Calculated properties

formula	symmetry	system	method	remark	result
Nb4W2Mo3	P-3m1	-	hybrid DFT (HSE06)	doubtful: it includes the strain energy of another functional's geometry	formation enthalpy -0.10 eV atom⁻¹
cubic ZrTiMoCu	No. 216	manganese on the titanium site, 1-in-8 replacement	MACE-MPA-0 (machine-learned potential)	-	substitutional energy 0.96 eV
Ag2GeTe3	Cmc21	(110) surface, 19.8 Å film	HISS	-	calculated minimum vertical band gap 1.277 eV
monoclinic AgNCO	No. 11	chromium on the silver site, 1-in-8 replacement	r²SCAN+rVV10	doubtful	largest local magnetic moment (spin contribution) 3.631 μB
orthorhombic In4AlGaP2Bi4	No. 21	-	DFT (PBEsol)	-	formation enthalpy 0.03 eV atom⁻¹
tetragonal Ba2Sr2Cu	No. 123	gold on the copper site, 12.5% Au doping	hybrid DFT (HSE06)	-	average DOS within approximately ±0.4 eV of the Fermi level 0.874 states/eV per atom
cubic V3Al	No. 223	chromium on the aluminum site, 1-in-8 replacement	BEEF-vdW	doubtful: it includes the strain energy of another functional's geometry	substitutional energy 0.21 eV
Sn3CuO4	-	phosphorus on the oxygen site (next to 4 Sn) in a sheet, 1-in-16 replacement	SevenNet-l3i5 (machine-learned potential)	-	substitutional energy 3.45 eV
monoclinic Cd5Hg2ZnS8	No. 8	-	DFT (r2SCAN)	-	lattice parameter a 15.25 angstrom; unit-cell edge length b 4.117 angstrom; lattice parameter c 14.29 angstrom
tetragonal Y4CNO2	No. 139	neutral nitrogen interstitial, 32-site supercell, all Δμ = 0 relative to the elemental phases	SOGGA	doubtful: it includes the strain energy of another functional's geometry	ΔE_f -0.31 eV
tetragonal Ta2Cr	No. 139	titanium on the chromium site, 1-in-9 replacement	hybrid DFT (HSE06)	-	average DOS within approximately ±0.4 eV of the Fermi level 0.772 states/eV per atom
orthorhombic TaV2Ni6Zn3	No. 65	-	DFT (PBEsol)	-	formation enthalpy -0.26 eV atom⁻¹
tetragonal Sc2FeAg	No. 123	-	r²SCAN+rVV10	-	average DOS within approximately ±0.4 eV of the Fermi level 0.474 states/eV per atom
tetragonal HfTi2Al4	No. 139	-	hybrid DFT (HSE06)	-	average DOS within approximately ±0.2 eV of the Fermi level 0.504 states/eV per atom
Zr3Mn2Au	P4/mmm	(110) surface, 6.7 Å film	DFT (PBEsol)	-	⟨d_NN⟩ 2.697 angstrom; z_max − z_min of the slab's atomic positions 4.687 angstrom; shortest interatomic distance d_min 2.575 angstrom
GaGe3C3N	Pm	-	PET-OMAD-S (machine-learned potential)	-	volume 11.8 Å^3/atom
orthorhombic Ga5NPAs3	No. 44	carbon on the nitrogen site, 1-in-5 replacement	vdW-DF-C09	-	calculated E_LUMO − E_HOMO 0.000 eV
tetragonal NbMnPd2	No. 123	-	r²SCAN+rVV10	-	average DOS within approximately ±0.4 eV of the Fermi level 0.449 states/eV per atom; DOS spin polarization near E_F -79.57 %; largest local magnetic moment (spin contribution) 3.462 μB
orthorhombic TiS5	No. 63	2D sheet, 1 ML	rVV10	-	formation enthalpy -0.65 eV atom⁻¹
rhombohedral Y4SeS2 (10-11) surface	No. 166	13.3 Å thick film	DFT (PBEsol)	-	WF 3.53 eV
orthorhombic ZrRh8Sb2 (001) surface	No. 71	18.2 Å thick film	HSEsol	-	average DOS within approximately ±0.2 eV of the Fermi level 0.639 states/eV per atom
LaNb2O6	C2/m	(110) surface, 11.0 Å film	DFT (PBEsol)	-	average DOS within approximately ±0.2 eV of the Fermi level 0.226 states/eV per atom
tetragonal Y4Ag	No. 139	-	MS-B86bl	-	average DOS within approximately ±0.4 eV of the Fermi level 1.445 states/eV per atom
monoclinic Rb2ZrCl2I4	No. 12	niobium on the zirconium site, 1-in-4 replacement	DFT (r2SCAN)	-	net magnetic moment of the simulation cell (spin only) 1 μB; largest local magnetic moment (spin contribution) 0.703 μB
triclinic AuAg5Zn6	No. 2	neutral zinc vacancy defect (12-fold site), calculated in a cell of 24 atoms	DFT (r2SCAN)	doubtful: the k-mesh, or the interpolation on it, may be too coarse	average DOS within approximately ±0.4 eV of the Fermi level 0.258 states/eV per atom
monoclinic Li4SrBi2	No. 12	-	EV93	-	onset of the high-absorption region (α ≥ 10/μm) 1.720 eV; spectral reflectance at 589 nm 48.85 %; refractive index n (λ = 589 nm) 4.696; absorption index k at 589 nm 2.070; refractive index n (λ = 193 nm) 0.717; absorption index k at 193 nm 1.756
monoclinic WAlSe4	No. 12	-	DFT (r2SCAN)	-	bulk modulus B 56 GPa
orthorhombic Si2GeSn	No. 25	antimony on the tin site (next to 2 Ge and 2 Sn), 1-in-8 replacement	optPBE-vdW	doubtful: it includes the strain energy of another functional's geometry	substitutional energy 0.47 eV
tetragonal MgZnGeSiAs4	No. 82	-	WC	-	formation enthalpy -0.18 eV atom⁻¹
K2Na2SeTe	P4mm	-	hybrid DFT (HSE06)	-	lattice parameter a 4.897 angstrom; lattice parameter c 8.035 angstrom
NdIrSi3	I4mm	(100) surface, 4.2 Å film	DFT (PBEsol)	-	WF 4.31 eV
trirutile zinc tantalate (100) surface	-	4.7 Å thick film	hybrid DFT (HSE06)	-	surface energy γ 0.91 J m⁻²